Computed values

According to r²SCAN+rVV10, the reaction PH3(g) → PH2* + H* (dissociative adsorption; PH2 goes to the B atom and H to the Ge atom) at the two atoms of one dimer (bare Ge and bare B) on clean Ge(001)-(2×1) (slab model with a 2.56 nm² lateral cell) (remark: not checked against measurements) has a precursor-state adsorption energy before reaction (negative = bound) of -1.39 eV, a reaction energy ΔE, separated reactants → product of -1.52 eV and a ΔE_rxn from the separated reactants to the product, at the most favourable site found of -1.79 eV.
At the r2SCAN level, the (01-12) surface of Ni2Al3 (space group P-3m1) (D513 structure, 15.9 Å slab, relaxed in the 1×1 cell, cut between atomic planes 1.83 Å apart, with Ni and Al outermost on both sides) (remark: the indices depend on the axes' setting, which may be turned 180° about c from the usual one) shows a work function φ of 4.78 eV.
At the LDA level, the antipolar Pbca phase of ZrO2 with Lu substituted on 6.25% of the cation sites and 1.56% of the O sites vacant for charge compensation (0% biaxial strain relative to the polar phase's (111) plane, lowest-energy orientation for this phase, one Zr30Lu2O63 SQS cell) (remark: not checked against measurements) shows a smallest of the three pseudocubic lattice parameters of 5.002 Å, an intermediate edge length of the pseudocubic cell of 5.059 Å and a long-axis lattice parameter of the pseudocubic cell of 5.212 Å.
According to r²SCAN+rVV10//rev-vdW-DF2, SiH3CH3 adsorbed on Ru/Si-terminated CsCl-type RuSi(110) precovered with 3.1 PF3 per nm² (slab area 0.97 × 10⁻¹⁴ cm² per cell) (remark: the same calculation in rev-vdW-DF2 missed its lab check on clean surfaces; it may split as it lands) has a surface binding energy of the adsorbate, Eb (negative if bound) of -1.45 eV and a ΔΔE_ads vs. clean surface (positive = weaker binding) of 0.41 eV.